Q: What does r²SCAN+rVV10 give for LiSrP in #194?
A: The shear modulus μ is 41 GPa and the Young modulus is 96 GPa.

Q: What does r2SCAN give for Rb2Mo3O9(TeO3) in #159?
A: The shear modulus μ is 21 GPa and the Young modulus is 55 GPa.

Task: estimate the r²SCAN+rVV10 result for K2Cu2SeS in #187.
Answer: shear modulus μ 29 GPa and Young modulus 71 GPa

Q: What does r2SCAN give for Nb3Sb2Te5 in #217?
A: The shear modulus μ is 70 GPa and the Young modulus is 170 GPa.

Task: estimate the r2SCAN result for V2Os7C in P63/mmc.
Answer: shear modulus μ 227 GPa and Young modulus 568 GPa

Q: What does r²SCAN+rVV10 give for LiTiIrSn in #216?
A: The shear modulus μ is 77 GPa and the Young modulus is 198 GPa.

Task: estimate the r2SCAN result for MgAl3GeN5 in #4.
Answer: shear modulus μ 115 GPa and Young modulus 287 GPa

Q: What does r2SCAN give for Cu3ZnTe4 in #121?
A: The shear modulus μ is 10 GPa and the Young modulus is 29 GPa.